When the decomposition of surface-bound CH3CHI to surface-bound CH2CHI and hydrogen adatom on Ru(0001) is calculated with r2SCAN+rVV10//rev-vdW-DF2 (remark: the same calculation in rev-vdW-DF2 missed its lab check; a reactant or product has no intact minimum; further bonds break past the saddle), the transition-state energy relative to the adsorbed reactant is 0.05 eV.
We ran r2SCAN+rVV10//rev-vdW-DF2 on the decomposition of surface-bound OSiO to surface-bound SiO and oxygen adatom on Mo(321) (remark: the same calculation in rev-vdW-DF2 missed its lab check) and found that its transition-state energy relative to the adsorbed reactant is 0.40 eV.